Calculated properties

| Formula | Symmetry | Theory | Result |
|---|---|---|---|
| rhombohedral Na₄Pm₃YS₈ | R3̄m | r²SCAN shifted to the HSE06 gap | refractive index at 589 nm (across c) 2.40; refractive index at 589 nm (along c) 2.25 |
| orthorhombic K₄Cu₂SbAs | Amm2 | r²SCAN+rVV10 shifted to the HSE06 gap | refractive index at 589 nm (along a) 3.24; refractive index at 589 nm (along b) 2.60; refractive index at 589 nm (along c) 3.11 |